Computed values

Crystal	Space group	Case	Method	Computed forbidden gap width at the crystal surface [eV]
Sr2ZrO4 (010) surface	Pbam	SrO termination above O	DFT-r2SCAN	3.44